DFT results

Calculations on an O atom (bonded to 1 In, 1 Ga and 1 Zn at 1.83 to 2.17 Å) (the higher in coupling of 2 such) in InGaZnO4 in the amorphous phase (no defects, quench #4) with HSE06 on r2SCAN geometries (remark: such values missed their lab check; a learned potential made the glass) yield a quadrupole coupling C_Q of ¹⁷O of 5.58 MHz.